DFT results

B3LYP-D4/C-PCM run on aqueous-phase reaction in which HO2⁻ oxidizes the Ge-Ge bond of the germanium model cluster GeH2F-GeH3, reactants plus 3 explicit H2O, etchant conc. 1 M, multistep oxidative route (remark: this method missed its lab check; ωB97M-V's barriers for Ge and SiGe are far above those from measured etch rates) finished: ΔG at 25 °C from the lower to the upper of the two points defining the ωB97M-V barrier = 69.4 kJ/mol
B3LYP-D4/C-PCM run on aqueous cleavage of the In-O bond of In(OH)2(H2O)-OZn(OH)(H2O)2 (a cluster model of an oxide of In, Ga, Zn or Sn, such as IGZO or ITO) by HCl, route starting with metal binding of the new group, in 1 M pre-associated etchant with 3 extra explicit solvent waters (remark: this method missed its lab check; the metal has fewer neighbors than in many solids, so may react far more easily than its film; the metal may hold too few waters; ωB97M-V's barriers on metals are below measured ones; forms with a further bridge, which can be much lower, were left out) finished: ΔG at 25 °C from the lower to the upper of the two points defining the ωB97M-V barrier = 21.5 kJ/mol
B3LYP-D4/C-PCM run on the aqueous cleavage of the Si-N bond of SiCl(OH)2-NHSiH3 (a cluster model of nitride with leftover Cl) by acid hydrolysis with H3O⁺, 3 further explicit waters, etchant at 1 mol/L, associative path (remark: this method missed its lab check; ωB97M-V's Si-N barriers are far below those from measured etch rates) finished: ΔG at 25 °C from the lower to the upper of the two points defining the ωB97M-V barrier = 61.5 kJ/mol
B3LYP-D4/C-PCM run on H3O⁺-assisted hydrolysis of Ge(OH)3–OGeH3 (a cluster mimicking GeO2) at the Ge–O bond in water, 3 additional explicit H₂O, etchant at 1 mol L⁻¹, associative reaction path (remark: this method missed its lab check; probably too high, as the hydronium must stay beside the bond) finished: ΔG at 25 °C from the lower to the upper of the two points defining the ωB97M-V barrier = 55.6 kJ/mol
B3LYP-D4/C-PCM run on H3O⁺-assisted hydrolysis of Ga(OH)2(H2O)–PH2 (a cluster mimicking GaP) at the Ga–P bond in water, 1 M etchant, +4 explicit H2O, hydrolytic cleavage (remark: this method missed its lab check; the metal has fewer neighbors than in many solids, so may react far more easily than its film; the metal may hold too few waters; ωB97M-V's barriers on metals are below measured ones) finished: ΔG at 25 °C from the lower to the upper of the two points defining the ωB97M-V barrier = 60.4 kJ/mol
B3LYP-D4/C-PCM run on oxidation of the Ga–Sb bond in the GaSb cluster model Ga(OH)2(H2O)-SbH2 by H2O2 in aqueous solution, reactants plus 3 explicit H2O, etchant conc. 1 M, multistep oxidative route (remark: this method missed its lab check; B3LYP-D4 and ωB97M-V disagree, so the saddle may be misplaced; the metal has fewer neighbors than in many solids, so may react far more easily than its film; the metal may hold too few waters; ωB97M-V's barriers on metals are below measured ones) finished: ΔG at 25 °C from the lower to the upper of the two points defining the ωB97M-V barrier = 66.4 kJ/mol
B3LYP-D4/C-PCM run on aqueous cleavage of the Ge-S bond of Ge(OH)3-SGeH3 (a cluster model of sulfur-passivated germanium) by HF with H3O⁺, extra explicit H2O: 3, etchant: 1 mol/L, preassociated, mechanism: associative (remark: this method missed its lab check) finished: ΔG at 25 °C from the lower to the upper of the two points defining the ωB97M-V barrier = 68.2 kJ/mol
B3LYP-D4/C-PCM run on the aqueous cleavage of the Si-O bond of Si(OH)3-OAl(OH)3⁻ (a cluster model of a silicate of Al) by HF, 3 further explicit waters, etchant at 1 mol/L, associative path (remark: this method missed its lab check; the metal has fewer neighbors than in many solids, so may react far more easily than its film; the metal may hold too few waters; forms with a further bridge, which can be much lower, were left out) finished: ΔG at 25 °C from the lower to the upper of the two points defining the ωB97M-V barrier = 78.3 kJ/mol
B3LYP-D4/C-PCM run on aqueous cleavage of the Si-O bond of Si(OSi(OH)3)2F-OSi(OH)3 (a cluster model of SiO2) by F⁻, 3 additional explicit H₂O, etchant at 1 mol L⁻¹, associative reaction path (remark: this method missed its lab check) finished: ΔG at 25 °C from the lower to the upper of the two points defining the ωB97M-V barrier = 83.8 kJ/mol
B3LYP-D4/C-PCM run on aqueous cleavage of the Sn-O bond of Sn(OH)3-OIn(OH)2(H2O) (a cluster model of an oxide of In, Ga, Zn or Sn, such as IGZO or ITO) by H3PO4, 3 extra explicit H2O, [etchant] = 1 M, incoming ligand coordinates to the metal first (remark: this method missed its lab check; the metal has fewer neighbors than in many solids, so may react far more easily than its film; the metal may hold too few waters; ωB97M-V's barriers on metals are below measured ones; forms with a further bridge, which can be much lower, were left out) finished: ΔG at 25 °C from the lower to the upper of the two points defining the ωB97M-V barrier = 67.2 kJ/mol
B3LYP-D4/C-PCM run on the aqueous cleavage of the Si-O bond of Si(OSiH3)2F-OSiH3 (a cluster model of SiO2) by H2F3⁻, 3 further explicit waters, etchant at 1 mol/L, associative path (remark: this method missed its lab check) finished: ΔG at 25 °C from the lower to the upper of the two points defining the ωB97M-V barrier = 62.4 kJ/mol
B3LYP-D4/C-PCM run on the aqueous cleavage of the Si-O bond of Si(OH)3-OSn(OH)3 (a cluster model of a silicate of Sn) by acid hydrolysis with H3O⁺, 3 further explicit waters, etchant at 1 mol/L, associative path (remark: this method missed its lab check; the metal has fewer neighbors than in many solids, so may react far more easily than its film; the metal may hold too few waters; forms with a further bridge, which can be much lower, were left out) finished: ΔG at 25 °C from the lower to the upper of the two points defining the ωB97M-V barrier = 80.3 kJ/mol
B3LYP-D4/C-PCM run on HCl-mediated Si–Ge bond scission in the SiGe model cluster SiH2(GeH3)-GeH3 in water, 3 extra explicit H2O, [preassociated etchant] = 1 M, direct route, no adduct (remark: this method missed its lab check; rough, as its top isn't a saddle; ωB97M-V's barriers for Ge and SiGe are far above those from measured etch rates) finished: ΔG at 25 °C from the lower to the upper of the two points defining the ωB97M-V barrier = 123.0 kJ/mol
B3LYP-D4/C-PCM run on aqueous cleavage of the Si-O bond of SiF3-OB(OH)3⁻ (a cluster model of borosilicate glass) by water, associative pathway in pure water, 3 extra explicit H2O (remark: this method missed its lab check; rough, as its top isn't a saddle) finished: ΔG at 25 °C from the lower to the upper of the two points defining the ωB97M-V barrier = 26.6 kJ/mol
B3LYP-D4/C-PCM run on hydrolytic Si–N scission by liquid H2O in a Si(OH)3-NH2 cluster representing silicon nitride, 1 further explicit water, in pure water, associative path (remark: this method missed its lab check; ωB97M-V's Si-N barriers are far below those from measured etch rates) finished: ΔG at 25 °C from the lower to the upper of the two points defining the ωB97M-V barrier = 70.0 kJ/mol
B3LYP-D4/C-PCM run on aqueous cleavage of the Si-As bond of SiH2(OH)-AsH2 (a cluster model of arsenic-doped silicon) by water, pure water, 3 explicit water molecules added, direct reaction, no adduct formed (remark: this method missed its lab check) finished: ΔG at 25 °C from the lower to the upper of the two points defining the ωB97M-V barrier = 88.5 kJ/mol
B3LYP-D4/C-PCM run on aqueous In-N scission with OH⁻ as the etching species (InCl2(H2O)-NH2 cluster for InN), 1 M etchant, +3 explicit H2O, hydrolytic cleavage (remark: this method missed its lab check; the metal has fewer neighbors than in many solids, so may react far more easily than its film; the metal may hold too few waters; ωB97M-V's barriers on metals are below measured ones) finished: ΔG at 25 °C from the lower to the upper of the two points defining the ωB97M-V barrier = 41.7 kJ/mol
B3LYP-D4/C-PCM run on scission of the Si-N bond of Si(OH)3-NHSiH3 (a Si3N4 model cluster) by H2PO4⁻ in aqueous solution, 3 additional explicit H₂O, etchant at 1 mol L⁻¹, associative reaction path (remark: this method missed its lab check; ωB97M-V's Si-N barriers are far below those from measured etch rates) finished: ΔG at 25 °C from the lower to the upper of the two points defining the ωB97M-V barrier = 57.5 kJ/mol
B3LYP-D4/C-PCM run on H3O⁺-assisted hydrolysis of Sn(OH)3–OSn(OH)3 (a cluster mimicking SnO2) at the Sn–O bond in water, 1 M etchant, +6 explicit H2O, hydrolytic cleavage (remark: this method missed its lab check; the metal has fewer neighbors than in many solids, so may react far more easily than its film; the metal may hold too few waters; ωB97M-V's barriers on metals are below measured ones; forms with a further bridge, which can be much lower, were left out) finished: ΔG at 25 °C from the lower to the upper of the two points defining the ωB97M-V barrier = 45.1 kJ/mol
B3LYP-D4/C-PCM run on splitting of the Si–Cl bond in Si(SiH3)3–Cl (a cluster mimicking Si after halogen-based etching) on reaction with NH3 under aqueous conditions, 3 additional explicit H₂O, etchant at 1 mol L⁻¹, associative reaction path (remark: this method missed its lab check; rough, as its top isn't a saddle) finished: ΔG at 25 °C from the lower to the upper of the two points defining the ωB97M-V barrier = 45.5 kJ/mol
B3LYP-D4/C-PCM run on attack of HF2⁻ on Si(OH)3-OGa(OH)2(H2O) (a cluster representing gallium silicate) that breaks the Si–O bond in water, 3 additional explicit H₂O, etchant at 1 mol L⁻¹, associative reaction path (remark: this method missed its lab check; the metal has fewer neighbors than in many solids, so may react far more easily than its film; the metal may hold too few waters; forms with a further bridge, which can be much lower, were left out) finished: ΔG at 25 °C from the lower to the upper of the two points defining the ωB97M-V barrier = 62.1 kJ/mol
B3LYP-D4/C-PCM run on aqueous cleavage of the Si-Cl bond of Si(OSiH3)2(OH)-Cl (a cluster model of SiO2 with leftover Cl) by HF, 3 additional explicit H₂O, etchant at 1 mol L⁻¹, associative reaction path (remark: this method missed its lab check) finished: ΔG at 25 °C from the lower to the upper of the two points defining the ωB97M-V barrier = 54.8 kJ/mol
B3LYP-D4/C-PCM run on reaction of HF(aq) with the low-k SiOCH model cluster Si(OSiH3)(OH)2-CH3 that cleaves the Si–C bond, 3 additional explicit H₂O, etchant at 1 mol L⁻¹, associative reaction path (remark: this method missed its lab check) finished: ΔG at 25 °C from the lower to the upper of the two points defining the ωB97M-V barrier = 183.9 kJ/mol
B3LYP-D4/C-PCM run on the aqueous cleavage of the Ge-H bond of GeH2(SiH3)-H (a cluster model of SiGe) by HF2⁻, 3 further explicit waters, etchant at 1 mol/L, direct path with no adduct (remark: this method missed its lab check; ωB97M-V's barriers for Ge and SiGe are far above those from measured etch rates) finished: ΔG at 25 °C from the lower to the upper of the two points defining the ωB97M-V barrier = 133.2 kJ/mol